Computed values

SrCaAu2P2 (Imm2)
functional: DFT-LDA
excess enthalpy over a mechanical mixture of P63/mmc SrAuP and P63/mmc CaAuP: 10.47 meV atom⁻¹